Calculated properties

Calculations on trigonal Se3S (P3_121, trigonal) with TASK yield a calculated energy difference ΔE_g between the smallest direct and fundamental band gaps in TASK of 0.23 eV.

With TASK, we obtain for InSiPS (P1) a calculated energy difference ΔE_g between the smallest direct and fundamental band gaps in TASK of 0.13 eV.

With TASK, we obtain for Ga3AlTeSe3 (Cm) a calculated energy difference ΔE_g between the smallest direct and fundamental band gaps in TASK of 0.00 eV.

With TASK, we obtain for hexagonal InSiPSe (P6_3mc, hexagonal) a calculated energy difference ΔE_g between the smallest direct and fundamental band gaps in TASK of 0.70 eV.

With TASK, we obtain for rock-salt NdN (remark: 4f levels left out) a calculated energy difference ΔE_g between the smallest direct and fundamental band gaps in TASK of 0.06 eV.

With TASK, we obtain for perovskite CdTiO3 (Pnma, orthorhombic) a calculated energy difference ΔE_g between the smallest direct and fundamental band gaps in TASK of 0.00 eV.

With TASK, we obtain for orthorhombic CsRbK2Pd2P4 (Amm2, orthorhombic) a calculated energy difference ΔE_g between the smallest direct and fundamental band gaps in TASK of 0.08 eV.

With TASK, we obtain for monoclinic LaScGaN3 (Cc, monoclinic) a calculated energy difference ΔE_g between the smallest direct and fundamental band gaps in TASK of 0.00 eV.

Calculations on tetragonal CaCdO2 (P4/mmm, tetragonal) with TASK yield a calculated energy difference ΔE_g between the smallest direct and fundamental band gaps in TASK of 0.89 eV.

With TASK, we obtain for tetragonal K7Mg6CdH8F13 (P-4m2, tetragonal) a calculated energy difference ΔE_g between the smallest direct and fundamental band gaps in TASK of 3.05 eV.

With TASK, we obtain for MgH2 (Pa-3) a calculated energy difference ΔE_g between the smallest direct and fundamental band gaps in TASK of 0.56 eV.

Calculations on orthorhombic ScAlCTe (Pna2_1, orthorhombic) with TASK yield a calculated energy difference ΔE_g between the smallest direct and fundamental band gaps in TASK of 0.00 eV.

Calculations on orthorhombic In5As3Se3 (Pmm2, orthorhombic) with TASK yield a calculated energy difference ΔE_g between the smallest direct and fundamental band gaps in TASK of 0.00 eV.

With TASK, we obtain for hexagonal ErHS (P-6m2, hexagonal) (remark: 4f levels left out) a calculated energy difference ΔE_g between the smallest direct and fundamental band gaps in TASK of 0.42 eV.

With TASK, we obtain for Li2MgCdP2 (P-4m2) a calculated energy difference ΔE_g between the smallest direct and fundamental band gaps in TASK of 0.17 eV.

With TASK, we obtain for tetragonal Ag2ZnSiTe4 (I-4, tetragonal) a calculated energy difference ΔE_g between the smallest direct and fundamental band gaps in TASK of 0.00 eV.